Simulation summary

Q: What does rev-vdW-DF2 give for cyclo[CCCH2CHCHCHCH2CH] adsorbed on Rh(211)?
A: The shortest bond from adsorbate C to surface Rh is 2.00 Å and the longest C-C bond length within the adsorbate is 1.53 Å.